First-principles data

* Pt2 Se6 Sn1 (C2/m): rev-vdW-DF2 (remark: doubtful: the gap is so narrow that the bands may be inverted) hole mass (harmonic mean over directions) 0.348 m_e
* As1 Li1 Sr1 (P6_3/mmc): LDA hole mass (harmonic mean over directions) 0.260 m_e
* C11H12FIN4O3 (P1), at 1 GPa: LDA hole mass (harmonic mean over directions) 2.071 m_e
* Br1 F1 Sn1 (P2_1/m): r²SCAN+rVV10 hole mass (harmonic mean over directions) 1.506 m_e
* Cd1 F4 H2 (Fddd): GLLB-SC (remark: doubtful) hole mass (harmonic mean over directions) 3.649 m_e
* Cu1 Ga1 Si1 Te4 (I-4): mTASK hole mass (harmonic mean over directions) 0.356 m_e
* Cd2 O8 S1 Te1 (P-4m2), pressurized to 0.5 GPa: SOGGA (remark: doubtful: the cell may not be fully relaxed) hole mass (harmonic mean over directions) 5.652 m_e
* O9 Pb3 Sn1 Ti1 Zr1 (Cm), biaxially strained by -1.5% in the (010) plane, cell otherwise fixed: r²SCAN hole mass (harmonic mean over directions) 0.673 m_e, energy relative to the unstrained cell 6.149 meV/atom, mean in-plane stress, positive in tension -4.579 GPa
* O6 Sc2 Sr3 (I4/mmm): SG4 hole mass (harmonic mean over directions) 1.263 m_e
* Fr3HCl2 (P-3m1): r²SCAN+SOC (remark: doubtful) hole mass (harmonic mean over directions) 7.633 m_e
* CdZrSi2O7 (C2): GGA-PBEsol hole mass (harmonic mean over directions) 2.067 m_e
* Be2 Mg3 Se4 Te1 (R3m): GGA-PBEsol hole mass (harmonic mean over directions) 0.447 m_e
* Rb2SiF6 (Fm-3m): GGA-PBEsol (remark: doubtful) hole mass (harmonic mean over directions) 8.389 m_e
* Br4 Si1 (I-43m), pressurized to 1 GPa: TASK hole mass (harmonic mean over directions) 1.518 m_e
* CdIn4P4Se (R3m): TASK hole mass (harmonic mean over directions) 0.253 m_e
* C1 Hg1 N2 (P2_1/c), pressurized to 8 GPa: rev-vdW-DF2 hole mass (harmonic mean over directions) 1.349 m_e
* LiLuS2 (R-3m), -4.5% biaxial strain in the (0001) plane, other dimensions held: r²SCAN hole mass (harmonic mean over directions) 0.523 m_e, energy relative to the unstrained cell 43.87 meV/atom, mean in-plane stress, positive in tension -8.838 GPa
* O4 Si1 Ti1 (I4_1/a), uniaxial ε_[110] = +4.5%, ε_⊥ = 0: GGA-PBEsol (remark: doubtful) hole mass (harmonic mean over directions) 1.353 m_e
* Hg1 Se7 Zn6 (R3m): r²SCAN hole mass (harmonic mean over directions) 0.365 m_e
* BaB2O3F2 (P31m): LDA (remark: doubtful) hole mass (harmonic mean over directions) 1.868 m_e
* Be3 Pb3 S2 Se4 (Cm), uniaxial ε_[010] = +1.5%, ε_⊥ = 0: GGA-PBEsol hole mass (harmonic mean over directions) 0.574 m_e, median energy of the optical transitions 4.120 eV, energy relative to the unstrained cell 1.111 meV/atom, uniaxial stress, positive in tension 1.014 GPa
* Hf2 O9 Pb1 Sr3 (P-3m1): MS-PBEl hole mass (harmonic mean over directions) 1.270 m_e
* chrysene (C18H12), pressurized to 1.5 GPa: SCC-DFTB+LJ (tight binding) (remark: doubtful) hole mass (harmonic mean over directions) 7.000 m_e
* C8H14O4 (P1), (010) biaxial strain, ε = -0.5%: r²SCAN+D3(BJ) hole mass (harmonic mean over directions) 3.957 m_e, mean in-plane stress, positive in tension -0.053 GPa